DFT results

Within TASK, tetragonal TiSiS4 [I41/amd] (remark: doubtful) is found to have an electron band mass of 1.69 m_e. Within DD-r2SCANH, orthorhombic yttrium oxide (Y2O3) [Pbcn] is found to have a calculated smallest direct gap of 7.106 eV. In the lab, Y2O3 (cubic, Ia-3) shows a band gap of 5.6 eV. Within r²SCAN, tetragonal ordered Hf0.5Zr1.5Pd [P4mm] is found to have an E_form of -0.51 eV/atom. Within PET-OMat-S (machine-learned potential), tetragonal zinc indium selenide (ZnIn2Se4) [P-42m] ((001) biaxial strain, ε = -2%) (remark: without LO-TO splitting) is found to have a highest phonon wavenumber at q = 0 (without LO–TO splitting) of 208 cm-1. tetragonal MnPbAl2 [I4/mmm] (constrained to the MnGaAl2 lattice) was studied in HSE, where its total magnetic moment per atom equals 0.88 μB/atom. orthorhombic molybdenum diphosphide (MoP2) [Cmc21] (uniaxial ε_[100] = -1.5%, ε⊥ = 0) was studied in PET-OMat-S (machine-learned potential), where its elastic strain energy equals 2.785 meV/atom and its uniaxial normal stress (compression negative) equals -4.117 GPa. orthorhombic LaNi4Ge [Cmmm] was studied in GGA-PBEsol, where its bulk modulus equals 149 GPa. rhombohedral HfCoNiSi3 [R3m] ((0001) biaxial strain, ε = -0.5%) was studied in HSE, where its V/N equals 14.3 Å3/atom. Within rev-vdW-DF2, hexagonal HfMoSe2Te2 [P-6m2] (constrained to the TiMoSe2Te2 lattice) is found to have a N(E) within ~0.2 eV of EF of 0.740 states/eV per atom. Within PET-OMAD-S (machine-learned potential), orthorhombic ordered InP0.4As0.4Sb0.2 [Imm2] is found to have a V/N of 28.2 Å3/atom. Within HSE, monoclinic ordered Hf0.5Ti2.5MoGa2 [C2/m] (+2.4% (001) biaxial strain, out-of-plane dimension fixed) is found to have a N(E) within ~0.4 eV of EF of 0.361 states/eV per atom, an elastic strain energy of 19.18 meV/atom and a mean in-plane stress (negative in compression) of 7.524 GPa. Within r²SCAN, Mg2CdZnSe4 [Cm] (+1.6% biaxial strain in the (001) plane) (remark: without LO-TO splitting) is found to have a highest phonon wavenumber at q = 0 (without LO–TO splitting) of 291 cm-1. cubic MgHfCoGa [F-43m] (constrained to the MgHfRhGa lattice) was studied in HSE, where its calculated band gap equals 0.00 eV. Within GGA-PBEsol, orthorhombic NbMo2Cu [Ama2] is found to have a softest optical mode frequency at q = 0 (negative if unstable) of 55.09 cm-1. Within rev-vdW-DF2, monoclinic ordered Hf0.5Zr0.5S2 [P2/m] ((001) biaxial strain, ε = -1.6%) is found to have an elastic strain energy of 3.551 meV/atom and a mean in-plane stress (negative in compression) of -1.601 GPa. Be4TeS3 [Pm] was studied in DD-r2SCANH, where its calculated band gap equals 3.15 eV. rhombohedral Ge3Sb2SeTe5 [R3m] was studied in optB88-vdW, where its N(E) within ~0.4 eV of EF equals 0.292 states/eV per atom. Ba2GaAl [R3m] was studied in PET-OMAD-S (machine-learned potential), where its elastic stiffness coefficient c44 equals 32.29 GPa and its VRH Poisson's ratio equals 0.050. trigonal Al3PAs2 [P3m1] was studied in DSH, where its calculated smallest direct gap equals 3.120 eV. Within GGA-PBEsol, rhombohedral Rb3K2AgSb2 [R-3m] is found to have an elastic stiffness coefficient c44 of 3.73 GPa, a VRH Poisson's ratio of 0.299, a longitudinal acoustic velocity (polycrystalline average) of 2.618 km s⁻¹, a vt (polycrystal) of 1.401 km s⁻¹ and a Debye temperature derived from elastic moduli of 138.4 K. PdIn2SnBi [P3m1] was studied in r²SCAN (remark: without LO-TO splitting), where its highest phonon wavenumber at q = 0 (without LO–TO splitting) equals 159 cm-1. rhombohedral AuBiS2 [R-3m] was studied in PET-OMat-S (machine-learned potential), where its softest optical mode frequency at q = 0 (negative if unstable) equals 39.71 cm-1. Within HSE, NiCuAs [F-43m] is found to have a calculated band gap of 0.00 eV. cubic PdMn7 [Fm-3m] was studied in HSE, where its calculated band gap equals 0.00 eV.